r²SCAN run on orthorhombic PtSi (space group Pnma), P_i center (remark: not checked against measurements; the crystal distorts easily, so it may depend on the cell) finished: formation energy relative to that of P's most stable site (extreme Pt-rich limit, where a native defect costs no energy) = 3.12 eV, formation energy relative to that of P's most stable site (extreme Si-rich limit, where a native defect costs no energy) = 2.56 eV, formation energy relative to that of P's most stable site (chemical potentials midway between their two extremes) = 2.84 eV
r²SCAN run on hexagonal NbSi2 (space group P6222), off-center substitutional P at the Nb site (remark: not checked against measurements) finished: formation energy relative to that of P's most stable site (extreme Nb-rich limit, where a native defect costs no energy) = 6.87 eV, formation energy relative to that of P's most stable site (extreme Si-rich limit, where a native defect costs no energy) = 0.06 eV, formation energy relative to that of P's most stable site (chemical potentials midway between their two extremes) = 3.46 eV
GGA-PBEsol run on cubic W (space group Im-3m), P_W center (remark: not checked against measurements) finished: formation energy relative to that of P's most stable site = 0.00 eV
RPBE run on tetragonal CuAl2 (space group I4/mcm), P_Cu center (remark: not checked against measurements) finished: formation energy relative to that of P's most stable site (extreme Cu-rich limit, where a native defect costs no energy) = 0.82 eV, formation energy relative to that of P's most stable site (extreme Al-rich limit, where a native defect costs no energy) = 0.00 eV, formation energy relative to that of P's most stable site (chemical potentials midway between their two extremes) = 0.25 eV
GGA-PBEsol run on TiSi2 (space group Fddd), P on Si's site, with a the shortest axis and c the longest (remark: not checked against measurements) finished: formation energy relative to that of P's most stable site (extreme Ti-rich limit, where a native defect costs no energy) = 0.00 eV, formation energy relative to that of P's most stable site (extreme Si-rich limit, where a native defect costs no energy) = 0.00 eV, formation energy relative to that of P's most stable site (chemical potentials midway between their two extremes) = 0.00 eV
GGA-PBEsol run on Ag (space group Fm-3m), interstitial P (remark: not checked against measurements) finished: formation energy relative to that of P's most stable site = 1.46 eV